GLLB-SC predicts that CaGeTe₂ [P4/mmm, no. 123] has a harmonic mean of the directional hole effective masses of 0.105 m0.
PBEsol predicts that Mn₃Ag₂ [I4/mmm, no. 139] (remark: doubtful) has a vt (polycrystal) of 2.562 km/s and an elastic-constant Debye temperature TD of 355.9 K.